First-principles data

* Zn2RuY (space group I4/mmm), Y_Zn^0, cell size N_atoms = 32: DFT (r2SCAN) electronic density of states near the Fermi level (within about 0.4 eV) 0.382 states/eV per atom
* AlB2-type ScB2, Pb_Sc, 1 out of 8: DFT (LDA) electronic density of states near the Fermi level (within about 0.4 eV) 0.319 states/eV per atom
* Pt2CuZn (space group R-3m): BEEF-vdW electronic density of states near the Fermi level (within about 0.4 eV) 0.469 states/eV per atom
* RhMg2 (space group P-62m): DFT-PBEsol electronic density of states near the Fermi level (within about 0.4 eV) 0.353 states/eV per atom
* Al3CuPd2 (space group P-3m1), Pd_Cu^0, cell size N_atoms = 36: DFT-PBEsol electronic density of states near the Fermi level (within about 0.4 eV) 0.240 states/eV per atom
* ScGeSe (space group P4/nmm), V_Se^0, cell size N_atoms = 24: hybrid DFT (HSE06) electronic density of states near the Fermi level (within about 0.4 eV) 0.226 states/eV per atom
* UCu4Al8 (space group I4/mmm), Fe substituting for Cu, 1 in 8: rVV10 electronic density of states near the Fermi level (within about 0.4 eV) 0.601 states/eV per atom, spin polarization around the Fermi energy 43.82 %, total spin magnetic moment of the cell 4.865 Bohr magnetons, maximum atom-resolved spin moment 2.066 Bohr magnetons
* Al6Ag (space group R-3m), Cd_Ag, 1 out of 4: DFT (r2SCAN) electronic density of states near the Fermi level (within about 0.4 eV) 0.324 states/eV per atom
* Mo5V3N8 (space group P2/m), v_N^0 (site 3 of 4), cell size N_atoms = 32: DFT (r2SCAN) electronic density of states near the Fermi level (within about 0.4 eV) 0.392 states/eV per atom
* MoW2NbB4 (space group Amm2), V_B^0 (site 3 of 3), cell size N_atoms = 24: DFT-PBEsol (remark: doubtful: the average over energy may be far from the value at the Fermi level itself, and can even change the other way) electronic density of states near the Fermi level (within about 0.4 eV) 0.388 states/eV per atom
* CoHf3Ge2 (space group Pnma): DFT (LDA) electronic density of states near the Fermi level (within about 0.4 eV) 0.660 states/eV per atom
* Pt9YCa2 (space group C2/m), Sc_Ca, 1 out of 6: r2SCAN+D3(BJ) electronic density of states near the Fermi level (within about 0.4 eV) 0.610 states/eV per atom
* CsPdF6 (space group R-3m), Ir substituting for Pd, 1 in 8: DFT-PBEsol electronic density of states near the Fermi level (within about 0.4 eV) 0.757 states/eV per atom, spin polarization around the Fermi energy -16.88 %, total spin magnetic moment of the cell 3.331 Bohr magnetons, maximum atom-resolved spin moment 1.256 Bohr magnetons
* FeMnSi2 (space group P21): DFT-PBEsol electronic density of states near the Fermi level (within about 0.4 eV) 0.841 states/eV per atom, spin polarization around the Fermi energy -15.21 %, maximum atom-resolved spin moment 0.654 Bohr magnetons
* Pt2Rh4Sc2B (space group I4/mmm): r2SCAN+rVV10 electronic density of states near the Fermi level (within about 0.4 eV) 0.613 states/eV per atom
* Ni8InSn2 (space group Immm): DFT (LDA) electronic density of states near the Fermi level (within about 0.4 eV) 0.940 states/eV per atom
* MnTi19Ge14 (space group P312): HSEsol electronic density of states near the Fermi level (within about 0.4 eV) 0.447 states/eV per atom, spin polarization around the Fermi energy 2.25 %, maximum atom-resolved spin moment 3.899 Bohr magnetons
* MnCoCaGe2 (space group I-4m2), Pb_Ge, 1 out of 10: DFT (r2SCAN) (remark: doubtful) electronic density of states near the Fermi level (within about 0.4 eV) 0.423 states/eV per atom, spin polarization around the Fermi energy 16.55 %, total spin magnetic moment of the cell 11.53 Bohr magnetons, maximum atom-resolved spin moment 3.576 Bohr magnetons
* Co4Y2Si3P (space group P4mm): hybrid DFT (HSE06) electronic density of states near the Fermi level (within about 0.4 eV) 0.297 states/eV per atom, spin polarization around the Fermi energy 2.69 %, maximum atom-resolved spin moment 0.904 Bohr magnetons
* GaZn2PtSc4 (space group R-3m): r2SCAN+SOC electronic density of states near the Fermi level (within about 0.4 eV) 0.510 states/eV per atom
* SiSbTe3 (space group Cm): r2SCAN+rVV10 electronic density of states near the Fermi level (within about 0.4 eV) 0.413 states/eV per atom
* Sb4AsTe7 (space group P-3m1), P substituting for As, 1 in 4: HISS electronic density of states near the Fermi level (within about 0.4 eV) 0.334 states/eV per atom
* IrV3Zr2 (space group P63/mmc), v_Zr^0, cell size N_atoms = 36: DFT-PBEsol electronic density of states near the Fermi level (within about 0.4 eV) 1.178 states/eV per atom
* Zr3C2S (space group P63/mmc): revTPSS electronic density of states near the Fermi level (within about 0.4 eV) 0.208 states/eV per atom
* ordered HfS0.75SeTe0.25 (space group P3m1): HSE06+D3(BJ) electronic density of states near the Fermi level (within about 0.4 eV) 0.145 states/eV per atom
* VTiSrO5 (space group C2/c), La_Sr, 1 out of 4: DFT (r2SCAN) electronic density of states near the Fermi level (within about 0.4 eV) 0.215 states/eV per atom, spin polarization around the Fermi energy 90.29 %, total spin magnetic moment of the cell 5 Bohr magnetons, maximum atom-resolved spin moment 0.867 Bohr magnetons
* Ti4Ag3 (space group I4/mmm), Hf substituting for Ti (site 1 of 2), 1 in 20: hybrid DFT (HSE06) electronic density of states near the Fermi level (within about 0.4 eV) 0.374 states/eV per atom
* BaRhPdBi2 (space group P-1): r2SCAN+SOC electronic density of states near the Fermi level (within about 0.4 eV) 0.585 states/eV per atom
* TaMo3Se8 (space group Pm), Bi substituting for Mo (site 3 of 3), 1 in 6: rVV10 electronic density of states near the Fermi level (within about 0.4 eV) 0.423 states/eV per atom
* Co5Ru4 (space group I4/mmm): TM (remark: doubtful) electronic density of states near the Fermi level (within about 0.4 eV) 1.308 states/eV per atom, spin polarization around the Fermi energy -4.85 %, maximum atom-resolved spin moment 0.932 Bohr magnetons
* CoCrB (space group Fmmm), V_B^0, cell size N_atoms = 36: DFT-PBEsol electronic density of states near the Fermi level (within about 0.4 eV) 0.981 states/eV per atom, spin polarization around the Fermi energy -3.09 %, total spin magnetic moment of the cell 8.5 Bohr magnetons, maximum atom-resolved spin moment 0.681 Bohr magnetons
* V5Cr (space group Cmmm), Mn substituting for V (site 2 of 3), 5% Mn: M11-L electronic density of states near the Fermi level (within about 0.4 eV) 1.254 states/eV per atom